First-principles data

Task: estimate the AM05 result for the Ge$_{\mathrm{Al}}$ defect (5-fold site) in Al$_{6}$CoLa (P4/mmm, #123) (1 in 24).
Answer: density of states within about 0.4 eV of the Fermi level 0.375 states/eV per atom

Q: What does r2SCAN give for ZnAuPd$_{3}$ (C2/c, #15)?
A: The formation energy is -0.30 eV per atom.

Q: What does PBEsol give for a neutral H interstitial in Ca2NH (Fd-3m) (32-atom cell, from the pure elements)?
A: The formation energy is 0.73 eV.

Q: What does HSE06 give for Hf substituting for Nb (site 2 of 2) in Ta2Nb2TiC5 (R3m) (1 in 8)?
A: The density of states within about 0.4 eV of the Fermi level is 0.259 states/eV per atom.

Q: What does EV93 give for W$_{3}$Nb$_{4}$ (Cm, #8)?
A: The density of states within about 0.2 eV of the Fermi level is 0.794 states/eV per atom.

Q: What does HSE06 give for the (1 0 0) Ga$_{3}$RhSr surface (I4mm, #107) (8.7 Å film)?
A: The calculated band gap is 0.00 eV.

Task: estimate the PBEsol+DMFT result for Cr$_{5}$P$_{4}$ (I4/m, #87).
Answer: largest lasting moment of a d shell in the paramagnet 0.367 μB and largest instantaneous moment of a d shell 1.941 μB

Task: estimate the r²SCAN+D3(BJ)-ATM result for the Zn$_{\mathrm{Al}}$ defect (site 1 of 2) in AlIn$_{3}$As$_{4}$ (Pm, #6) (1 in 4) (remark: doubtful).
Answer: substitution energy 1.08 eV

Q: What does HISS give for the (1 0 0) Zn$_{2}$CdO$_{3}$ surface (I$\bar{4}$m2, #119) (5.0 Å film)?
A: The electron affinity is 3.87 eV.

Task: estimate the HSE06 result for Ga$_{3}$ZnY$_{3}$Ge$_{2}$ (P$\bar{6}$2m, #189).
Answer: density of states within about 0.2 eV of the Fermi level 0.250 states/eV per atom

Task: estimate the r2SCAN result for the (001) surface of Ru5AuGa6 (Immm) (6.4 Å film) (remark: doubtful).
Answer: density of states within about 0.2 eV of the Fermi level 0.847 states/eV per atom

Task: estimate the HSE06 result for the neutral Sn$_{\mathrm{Mg}}$ defect (next to 3 Mg, 1 Sn and 12 Zn) in SnZn$_{8}$Mg$_{3}$ (P3m1, #156) (36-atom cell).
Answer: density of states within about 0.4 eV of the Fermi level 0.258 states/eV per atom

Q: What does SevenNet-l3i5+D3(BJ) (machine-learned potential) give for a sheet of MgB2F8 (C2/m) (1 layer)?
A: The cleavage energy is 0.17 J/m².

Task: estimate the revTPSS result for the (010) surface of HgSbTeI (Cm) (8.5 Å film) (remark: doubtful: it includes the strain energy of another functional's geometry).
Answer: surface energy 0.23 J/m²

Task: estimate the r2SCAN result for the (1 0 0) Al$_{3}$Ag surface (Pmmn, #59) (5.8 Å film).
Answer: surface energy 0.94 J/m²

Task: estimate the r2SCAN result for Rh8Ni6SnGe (Cmmm) (remark: doubtful).
Answer: magnetic moment 0.62 μB per atom